harmonic transition-state theory on r²SCAN+rVV10//rev-vdW-DF2 gives the reaction Mo(PhEt)* + O* → Mo* + cyclo[C(CH2CH3)CHCH(O)CHCHCH]* on Mo(111) (PhEt: ethylbenzene) (remark: the same calculation in rev-vdW-DF2 missed its lab check on barriers; the saddle is only one stage's, and another may be higher; DFT didn't follow the whole path; an earlier saddle may be higher) a log10 of the forward rate constant in s⁻¹ (200 °C, per site at unit coverages) of -13.8, a log10 of the forward rate constant in s⁻¹ (300 °C, per site at unit coverages) of -9.2, a log10 of the forward rate constant in s⁻¹ (400 °C, per site at unit coverages) of -5.9 and a log10 of the backward rate constant in s⁻¹ (300 °C, per site at unit coverages) of 6.0.

harmonic transition-state theory on r²SCAN+rVV10//rev-vdW-DF2 predicts that the reaction RuO(dmpd)* → Ru(dmpd)* + O* on Ru(0001) (dmpd: 2,4-dimethylpentadienyl) (remark: the same calculation in rev-vdW-DF2 missed its lab check on barriers; the barrier may be far too high, as the path may not begin at the reactant's lowest pose) has a log10 of the forward rate constant in s⁻¹ (200 °C) of 7.8, a log10 of the forward rate constant in s⁻¹ (300 °C) of 8.7, a log10 of the forward rate constant in s⁻¹ (400 °C) of 9.3 and a log10 of the backward rate constant in s⁻¹ (300 °C, per site at unit coverages) of 6.5.